DFT (r2SCAN) predicts that an In atom (bonded to 5 O; 3.44 Å from the defect) at interstitial H (charge -1; as H on metal; nearest metals Ga at 1.6 Å, Zn at 1.8 Å, Ga at 3.0 Å, Zn at 3.2 Å and Ga at 3.3 Å) in amorphous InGaZnO4 of low density (5.24 g/cm³) (remark: not checked against measurements; a learned potential made the glass; usually not the lowest form at this charge; without the cell's charged background, about 0.2 eV higher per unit of positive charge; with the core hole its sign may differ) has an initial-state indium 1s core-electron binding energy minus its mean value in the film without defects of -0.32 eV and an initial-state contribution to the In 1s binding energy shift, referenced to the same atom with no defect present of 0.04 eV.